Calculated properties

Calculations on Na₂PbUO₆ in R3, No. 146 with r²SCAN yield a distance to the next valence band of 0.24 eV.
Calculations on Y7Co2Bi2 in Imm2 with r²SCAN yield a magnetic moment of 0.00 μB/atom.
Calculations on Sr₃Hg₂ in P4/mbm, No. 127 with r²SCAN yield an absorption of a small sphere in water (400 to 700 nm) of 63 μm²/μm³ and an absorption of a small sphere in water (700 to 1350 nm) of 5.0 μm²/μm³.
Calculations on Mg₂Ni₃Sn in P6₃/mmc, No. 194 with r²SCAN (remark: metallic, and in good metals electrons carry most of the heat) yield a bulk over shear modulus of 2.22, a longitudinal sound speed of 5.43 km/s, a transverse sound speed of 2.88 km/s, a mean sound speed of 3.22 km/s, a Debye temperature of 390 K and a minimum lattice thermal conductivity of 1.0 W/(m K).
Calculations on Y₁₂Ni₅In in Immm, No. 71 with r²SCAN yield a plasma frequency of 1.59 eV, a rms Fermi velocity of 1.59 ×10⁵ m/s, a resistivity times mean free path of 33.7 ×10⁻¹⁶ Ω m², a lowest plasma frequency of 1.51 eV, a highest plasma frequency of 1.71 eV and a resistivity times mean free path along best axis of 30.3 ×10⁻¹⁶ Ω m².
With r²SCAN, we obtain for LiAgPu2Se4 in P2/m a sizes of spin moments (with spin-orbit coupling, Pu) of 4.66 μB and a net spin moment (with spin-orbit coupling) of 9.70 μB per formula unit.
Calculations on Sc3Rh4Ga2 in P-3m1 with r²SCAN (remark: metallic, and in good metals electrons carry most of the heat) yield a bulk over shear modulus of 2.21, a longitudinal sound speed of 5.30 km/s, a transverse sound speed of 2.82 km/s, a mean sound speed of 3.15 km/s, a Debye temperature of 375 K and a minimum lattice thermal conductivity of 0.97 W/(m K).
With r²SCAN, we obtain for YFe₂P₂ in I4/mmm, No. 139 an interband ε2 (0.5 eV) of 51, an interband ε2 (0.75 eV) of 38, an interband ε2 (1 eV) of 26, an interband ε2 (1.25 eV) of 21, an interband ε2 (1.5 eV) of 22 and an interband ε2 (2 eV) of 16.
With r²SCAN, we obtain for C14 Laves phase ThMn2 in P63/mmc a shear modulus of 49.0 GPa, a Young's modulus of 116 GPa, a Poisson ratio of 0.18, a density of 9.25 g/cm³, a hydrostatic bulk modulus of 60.9 GPa and a universal anisotropy index of 0.03.
With r2SCAN+rVV10, we obtain for FrLuPo2 in R-3m a field gradient Vzz (Fr) of -26.9 ×10²¹ V/m², a field gradient's asymmetry (Fr) of 0.00, a field gradient Vzz (Lu) of 0.20 ×10²¹ V/m², a field gradient's asymmetry (Lu) of 0.00, a quadrupole coupling size (Lu) of 16.9 MHz and a highest NQR line (Lu) of 3.61 MHz.
With r²SCAN, we obtain for Zr₂Co₃Ge₄ in Cmce, No. 64 a resistivity times mean free path along worst axis of 35.3 ×10⁻¹⁶ Ω m².
Calculations on BaZnSb2 in I4/mmm with r2SCAN+rVV10 yield an electrons per atom (filled shells, Sb 5p) of 4.2 and a band centre from the Fermi level (filled shells, Sb 5p) of -2.38 eV.